First-principles data

At the r²SCAN level, a (001) slab of tetragonal Ta4NiP (tantalum nickel phosphide) (P4/mcc, no. 124) (outermost layer 4 Ta, subsurface NiP) shows a WF of 4.42 eV.
According to r²SCAN, the (10-10) surface of Sr2Mg17 (P63/mmc) (ending in half a plane of Sr2Mg2 over 2 Mg) has a WF of 3.16 eV.
At the r²SCAN level, a (101) slab of tetragonal ScVP (scandium vanadium phosphide) (P4/nmm, no. 129) (outermost layer V, subsurface 2 P) shows a WF of 3.42 eV.
At the r²SCAN level, a (001) slab of orthorhombic Sr2GaSi3 (strontium gallium silicide) (Pmm2, no. 25) (outermost layer a half layer of Sr, subsurface Ga) shows a WF of 2.53 eV.
At the r²SCAN level, a (11-21) slab of hexagonal Ca3Mg3In2Ga intermetallic (P-62m, no. 189) (outermost layer a half layer of Ga, subsurface a half layer of Mg and 2 In) shows a WF of 3.70 eV.
At the r²SCAN level, the (210) surface of Y3Ru4Ge13 (Pm-3n) (ending in Ge (out of 3 Ge) over Ge) shows a WF of 4.31 eV.
According to r²SCAN, a (110) slab of orthorhombic PrSn2 intermetallic (Cmmm, no. 65) (outermost layer Sn, subsurface Sn and Pr) has a WF of 4.22 eV.
At the r²SCAN level, the (101) D022 HfAl3 surface (outermost layer a half layer of Al, subsurface Al and Hf) shows a WF of 4.37 eV.
According to r²SCAN, a (001) slab of orthorhombic YCo2In intermetallic (Pmma, no. 51) (outermost layer In, subsurface Y) has a WF of 3.98 eV.
At the r²SCAN level, the (100) antiperovskite Fe3RhN surface (outermost layer Fe2N, subsurface FeRh) shows a WF of 4.14 eV.
At the r²SCAN+rVV10 level, the (101) tetragonal Ge5AsTe4 surface (I4/mmm, no. 139) (outermost layer a half layer of Ge, subsurface Te, Ge, Te, Ge and As) shows a WF of 4.73 eV.
At the r²SCAN level, a (010) slab of orthorhombic Bi3PtO7 (bismuth platinum oxide) (C222_1, no. 20) (outermost layer a half layer of O, subsurface 2 Bi, a half layer of O and 4 O) shows a WF of 5.15 eV.
At the r²SCAN+rVV10 level, a (010) slab of orthorhombic Y5Fe2Te2 (yttrium iron telluride) (Cmcm, no. 63) (outermost layer 2 Y, subsurface Fe) shows a WF of 2.78 eV.
According to r²SCAN, a (001) slab of orthorhombic La2Mg4CoCu intermetallic (Amm2, no. 38) (outermost layer a half layer of La, subsurface 2 Mg) has a WF of 2.79 eV.
According to r²SCAN, a (10-11) slab of hexagonal Ce5AgSn3 intermetallic (P6_3/mcm, no. 193) (outermost layer Ce, subsurface Ag) has a WF of 2.86 eV.
According to r²SCAN, a (0001) slab of hexagonal Sc2Fe3Si (scandium iron silicide) (P6_3/mmc, no. 194) (outermost layer Sc, subsurface 3 Fe) has a WF of 2.58 eV.